Simulation summary

At the r²SCAN level, NiMnAs in P-62m, no. 189 shows a resistivity × MFP, worst axis of 41.9 ×10⁻¹⁶ Ω m².
According to r2SCAN shifted to the HSE06 gap, Ag$_2$PdS$_2$O$_8$ in P-1, no. 2 has a refractive index at 589 nm at 23° to the c axis of 1.74, a refractive index for 589 nm light polarised at an angle of 23° to the b-axis of 1.93 and a refractive index at 589 nm in a direction 44° from the a axis of 2.06.
According to r2SCAN+rVV10 shifted to the HSE06 gap, La$_7$BBr$_{12}$ in R-3, no. 148 has a n(0) of 3.72, a clamped-ion dielectric permittivity ε(∞) of 13.8, a refractive index at 589 nm of 1.96, a Δn (long-wavelength limit) of 1.638, a birefringence Δn at 589 nm of 0.107 and a lowest photon energy with direct absorption coefficient α$_{dir}$ ≥ 1 μm⁻¹ of 0.44 eV.
At the r²SCAN level, TaSrGe$_3$ in P6$_3$/mmc, no. 194 shows a calculated band gap of 0.00 eV.
According to r²SCAN, Sc$_5$GeSe$_5$ in C2/m, no. 12 has an optical reflectivity R at 450 nm of 33 %, an optical reflectivity R at 550 nm of 32 %, an optical reflectivity R at 633 nm of 31 % and an optical reflectivity R at 650 nm of 32 %.
According to r²SCAN, GeVS$_2$ in P6$_3$/mmc, no. 194 has an abs(C$_Q$) for V of 4.33 MHz, a frequency of the uppermost V NQR line of 0.928 MHz, an electric field gradient V$_{zz}$ at S of 1.43 ×10²¹ V/m², a (V$_{xx}$ − V$_{yy}$)/V$_{zz}$ at the S site of 0.00, an abs(C$_Q$) for S of 2.40 MHz and a frequency of the uppermost S NQR line of 1.20 MHz.
According to r²SCAN, In$_2$Rh$_3$Hf$_2$ in R-3m, no. 166 has a modulus of rigidity of 58.6 GPa, an elastic modulus of 155 GPa, a Poisson's ratio of 0.33, a density of 11.4 g/cc, a B of 148 GPa and an elastic anisotropy index Aᵁ of 0.47.
According to HSE06, C$_2$H$_{20}$CdN$_6$O$_{12}$S$_2$ in P-1, no. 2 has a calculated band gap of 6.21 eV.
At the r²SCAN level, Zn$_2$PtIr in P4/mmm, no. 123 shows an average Ir Bader charge of -0.66 e, an average Pt Bader charge of -0.64 e and an average Zn Bader charge of 0.65 e.
According to r²SCAN, RuCuKF$_6$ in C2, no. 5 has a conduction-band density-of-states effective mass of 19 m_e, an effective conduction band density of states (300 K) of 2.1e+21 per cm³, a gap to the next-higher conduction band in the same spin channel of 0.47 eV, a spin splitting between the conduction band edges of 1.96 eV, a hole DOS mass m$_{dh}$ of 26 m_e and an effective valence band density of states (300 K) of 3.3e+21 per cm³.
According to r2SCAN+rVV10, Au$_2$SrSe$_2$ in I4$_1$/amd, no. 141 has an effective mass of conduction electrons within the a–b plane of 0.60 m_e and an electron effective mass along c of 0.25 m_e.
At the r2SCAN+rVV10 shifted to the HSE06 gap level, ZrI$_2$ in P-1, no. 2 shows a n(0) of 2.89, a clamped-ion dielectric permittivity ε(∞) of 8.36, a refractive index at 589 nm of 2.95, a Δn (long-wavelength limit) of 0.236, a birefringence Δn at 589 nm of 0.724 and a lowest photon energy with direct absorption coefficient α$_{dir}$ ≥ 1 μm⁻¹ of 1.09 eV.
At the r2SCAN + spin-orbit coupling level, Pd$_4$ZrHf$_2$Sb$_4$ in I-42m, no. 121 shows a r2SCAN-calculated gap including spin-orbit effects of 0.80 eV.
According to r²SCAN, OsRbF$_6$ in R-3, no. 148 has an energy above the ground-state hull of 0.0 meV/atom, a cohesive energy E$_c$ of 4.19 eV atom⁻¹, a density of 5.10 g/cc and a heat of formation with spin-orbit effects included of -2.420 eV atom⁻¹.
At the r²SCAN level, Mn3N in P6322 shows a magnetization M of 0.00 μ_B/atom.
According to r²SCAN, HfMnAu4 in P4/mmm has an interband ε$_2$ at 0.5 eV of 28, an interband ε$_2$ at 0.75 eV of 27, an interband ε$_2$ at 1 eV of 25, an interband ε$_2$ at 1.25 eV of 21, an interband ε$_2$ at 1.5 eV of 18 and an interband ε$_2$ at 2 eV of 17.